{"formula": "α-cristobalite SiO2(101) with 4.9 single silanols per nm²", "case": "loss peak (mostly the O-H stretch of hydrogen-bonded OH bonded to Si; the higher in wavenumber of 2 such) in the infrared difference spectrum (after less before, reacting groups only, field normal to the surface, 20 cm-1 line width) of the step Ta-O-H* + HfCl4 → Ta-O-HfCl3* + HCl (earlier: TaCl5 binds at O-H and loses Cl as HCl, then H2O replaces the grafted group's Cl with OH, releasing HCl (four times)), 1.6 nm² cell", "xc": "r2SCAN+rVV10", "remark": "such values missed their lab check in r2SCAN+rVV10; the product may have lower forms", "wave number (harmonic) [cm⁻¹]": 3619}